DFT results

Compound & Symmetry & Case & Theory & Remark & Electronic density of states near the Fermi level (within about 0.4 eV) [states/eV per atom] \\
\hline
Ta$_4$AlS$_8$ & I$\bar{4}$m2 & neutral nitrogen interstitial, 26-site supercell & MN15-L & - & 0.272 \\
BaMo6Te8 & R-3 & neutral Te interstitial, 30-atom cell & optB88-vdW & doubtful: the average over energy may be far from the value at the Fermi level itself, and can even change the other way & 0.333 \\
HfAuIn & P-6m2 & Ge substituting for In, 1 in 12 & r2SCAN & doubtful & 0.414 \\
Ca3Pt2Ga9 & C2/m & Mg substituting for Ca (16-fold site), 1 in 6 & HSE12s & - & 0.257 \\
4Hb-TaS2 & P63/mmc & - & N12 & - & 0.522 \\
Y3GeTe2 & P-3m1 & neutral H interstitial, 24-atom cell & r2SCAN & - & 0.300 \\
Zr3AgZn2 & P4/mmm & neutral Ag-on-Zr antisite (13-fold site), 24-atom cell & HSE06 & - & 0.553 \\
SrPtAl$_2$Si & I4mm & neutral native strontium interstitial, 25-site supercell & vdW-DF & - & 0.332 \\
IrNi$_3$Se$_8$ & - & neutral nickel vacancy defect in a sheet, 36-site supercell & r2SCAN & - & 0.390 \\
V$_3$Mo$_2$Rh & P4/mmm & neutral molybdenum vacancy defect, 24-site supercell & HSE06 & - & 0.587 \\
WC-type ZrSe & - & - & r2SCAN & - & 0.149 \\
Sc$_4$Rh$_2$CoPd & R$\bar{3}$m & neutral boron interstitial, 32-site supercell & r2SCAN+rVV10 & doubtful: a missing or small moment may come from starting with too little spin, or none & 0.572 \\
Pt$_3$CuAl$_2$ & P4/mmm & neutral copper-on-aluminum antisite, 24-site supercell & HSE06 & - & 0.203 \\
Pt$_7$Ag$_5$ & P2/m & - & HSE06 & - & 0.585 \\
Zr$_4$TaNb$_3$N$_8$ & Amm2 & neutral nitrogen vacancy defect (next to 1 Nb, 1 Ta and 4 Zr), 32-site supercell & r2SCAN & - & 0.386 \\
Sr$_2$Pd$_4$Sn$_3$As & P$\bar{4}$m2 & - & BEEF-vdW & - & 0.489 \\